Cs2AgAuTe2 (P-6m2), K substituting for Cs, 1 in 8 by optB88-vdW (remark: doubtful: it includes the strain energy of another functional's geometry) -> substitution energy 0.36 eV
Ta3B2 (#127), Hf atom occupying a Ta lattice site (12-fold site), substituted fraction x = 1/24 by LDA (remark: doubtful: it includes the strain energy of another functional's geometry) -> substitution energy 0.70 eV
In2GaP3 (#31), Ge atom occupying a Ga lattice site, substituted fraction x = 1/4 by HSE06 (remark: doubtful: it includes the strain energy of another functional's geometry) -> substitution energy 1.78 eV
Hf2TiPd4As4 (#6), Si atom occupying an As lattice site (next to 2 Hf, 4 Pd and 1 Ti), substituted fraction x = 1/16 by HSE06 -> substitution energy 0.67 eV